a Ga vacancy near the interface of Al2O3 on GaN(0001), 4.2 Å into the GaN from interface 2, the N face, (000-1), of GaN against Al2O3, at a site bonded to 4 N by HSE (remark: one site in one model; a metastable level; the defect moves or rebonds away from this site; includes a wider rearrangement of the stack; not converged with the cell's size; this method missed its lab check) => transition level above valence band of GaN (+3/+2) 1.28 eV, transition level below conduction band of GaN (+3/+2) 1.93 eV, transition level above valence band of amorphous Al2O3 (+3/+2) 2.76 eV, transition level below conduction band of amorphous Al2O3 (+3/+2) 2.68 eV
O vacancy near the SiO₂/GaN interface, polar faces of GaN, 1.4 Å deep in a-SiO₂ on N-face GaN (000-1), interface 2, 2 Si neighbours by r²SCAN (remark: one site in one model; one charge is only metastable; includes a wider rearrangement of the stack; not converged with the cell's size; the same calculation in HSE06 missed its lab check) => transition level above valence band of GaN (+2/+1) 3.08 eV